crystal & space group & system & measured & functional & work function φ [eV] \\
\hline
Ti5In3 & P63/mcm & (10-10) surface & - & r²SCAN & 4.20 \\
Ni$_5$CuS$_4$(100) & No. 5 & spin-restricted & - & GGA-PBEsol & 4.72 \\
Ta$_2$HfSb(212) & No. 131 & - & - & r2SCAN+rVV10 & 3.84 \\
ZnAg$_2$Ba$_6$(153) & No. 69 & - & - & r2SCAN+rVV10 & 2.46 \\
Sn$_3$MoTa$_6$Hf$_2$(191) & No. 66 & - & - & r²SCAN & 3.95 \\
Al$_2$PtFe(111) & No. 123 & - & - & r²SCAN & 4.69 \\
β-Ta(100) & No. 136 & - & Ta (bcc, Im-3m): work function 4.15 eV ((100) face, mean of published values) & r²SCAN & 3.92 \\
In$_3$Ac(30-31) & No. 194 & - & - & r2SCAN+rVV10 & 3.49 \\
BeCo$_3$Ti$_3$B$_2$(20-21) & No. 189 & spin-restricted & - & GGA-PBEsol & 4.32 \\
KBaAu4 & P6/mmm & (0001) surface & - & r²SCAN & 1.70 \\
BiSc2GeO2 & P4/nmm & (001) surface & - & GGA-PBEsol & 4.71 \\
Mo$_2$Ta(10-10) & No. 164 & - & - & r²SCAN & 3.94 \\
Mg$_{11}$N(10-10) & No. 164 & - & - & r²SCAN & 3.68 \\
Ni$_{28}$Nb$_4$Ta$_5$(20-3) & No. 12 & spin-restricted & - & r²SCAN & 4.35 \\
Pt$_3$CaO$_6$(10-1) & No. 12 & - & - & r²SCAN & 5.63 \\
VTaN(001) & No. 129 & - & - & r²SCAN & 2.99 \\
NbWTc2 & Fm-3m & (211) surface & - & r²SCAN & 4.12 \\
TaC(10-12) & No. 194 & - & TaC (Fm-3m): work function 3.7 eV (approximate, in vacuum) & r²SCAN & 4.68 \\
BeAl3 & Pm-3m & (311) surface & - & GGA-PBEsol & 4.26 \\
B19 IrW(111) & - & - & - & r²SCAN & 4.94 \\
GaTi$_4$C$_3$ MAX phase(10-12) & - & - & - & r²SCAN & 3.49 \\
Zr2O & Pnnm & (101) surface & - & r²SCAN & 3.28 \\
TcWTa$_2$(211) & No. 225 & - & - & r²SCAN & 4.06 \\
AlSc$_6$B$_8$O$_3$(01-16) & No. 164 & - & - & r²SCAN & 3.25 \\